Computed values

r2SCAN meta-GGA gives the V(110)/W(110) bcc–bcc metal junction (from bottom to top, interface supercell of 9:8 surface cells, strain no more than 0.1%, close-packed rows 19° off those of the crystal before) (remark: an idealized interface) an interplanar spacing across the interface between the lower V and upper W crystals of 2.12 Å and a d_min(V–W) across the lower V/upper W interface of 2.57 Å.